Simulation summary

glassy Si0.89B0.11O1.667N0.185
functional: r2SCAN+rVV10
remark: a learned potential made the glass; the cells have voids
harmonic lattice specific heat C_V at 500 K: 0.987 J g⁻¹ K⁻¹
harmonic lattice specific heat C_V at 600 K: 1.06 J g⁻¹ K⁻¹

amorphous Si51Sr23Sc20Ti6 oxynitride with 14% N
functional: HSE06
remark: a learned potential made the glass
calculated band gap including tail states: 4.399 eV

amorphous Al77Hf23 oxynitride with 6% N
functional: r2SCAN with HSE06's shift
remark: a learned potential made the glass
calculated E_Tauc: 5.306 eV
refractive index (633 nm): 1.823

amorphous Ta71Al18Ba11 oxide
functional: r2SCAN+rVV10
remark: a learned potential made the glass; this method failed its lab check; its conductivities tend to be low
diffuson thermal conductivity (Allen-Feldman) at room temperature: 0.616 W/(m K)
thermal diffusivity α at room temperature: 0.288 mm²/s

glassy (B2O3)0.392(Al2O3)0.275(SiO2)0.333
functional: r2SCAN+rVV10
remark: a learned potential made the glass
harmonic lattice specific heat C_V at 500 K: 1.09 J g⁻¹ K⁻¹
harmonic lattice specific heat C_V at 600 K: 1.17 J g⁻¹ K⁻¹

glassy N52Si48 (2.539 g/cm3)
functional: r2SCAN+rVV10
remark: a learned potential made the glass
average Born effective charge of N: -2.58 e
average Born effective charge of Si: 2.80 e

glassy (SiO2)0.387(La2O3)0.075(TeO2)0.538
functional: r2SCAN+rVV10
remark: a learned potential made the glass
harmonic lattice specific heat C_V at 100 K: 0.196 J g⁻¹ K⁻¹
harmonic lattice specific heat C_V at 150 K: 0.277 J g⁻¹ K⁻¹
harmonic lattice specific heat C_V at 200 K: 0.338 J g⁻¹ K⁻¹
harmonic lattice specific heat C_V at 250 K: 0.386 J g⁻¹ K⁻¹
harmonic lattice specific heat C_V at room temperature: 0.423 J g⁻¹ K⁻¹
harmonic lattice specific heat C_V at 400 K: 0.475 J g⁻¹ K⁻¹

glassy O60La20Al20, Al-site Sb, averaged over sites, E_F = E_VBM, chemical potentials from rhombohedral Sb and fcc Al
functional: r2SCAN
remark: the same calculation in HSE06 failed its lab check; a learned potential made the glass
defect formation energy E_f in the +2 charge state: 2.29 eV
defect formation energy E_f in the +1 charge state: 4.24 eV
defect formation energy E_f in the 0 charge state: 5.48 eV
defect formation energy E_f in the -1 charge state: 8.89 eV